[r2SCAN+rVV10] Mo2PoSe4 in #164: plasma frequency averaged over directions in the layer plane = 5.15 eV
[r2SCAN+rVV10] Y4C4I3 in #12: plasma frequency averaged over directions in the layer plane = 3.52 eV
[r2SCAN+rVV10] Y2SBr2 in #166: plasma frequency averaged over directions in the layer plane = 3.11 eV
[r2SCAN+rVV10] Zr2NCl2 in #164: plasma frequency averaged over directions in the layer plane = 5.26 eV
[r2SCAN+rVV10] Hf2BCl2 in #166: plasma frequency averaged over directions in the layer plane = 4.90 eV
[derived from a sum over the Fermi surface (r2SCAN on LDA's structure, without spin-orbit coupling)] Nb2Te in #123: plasma frequency averaged over directions in the layer plane = 4.60 eV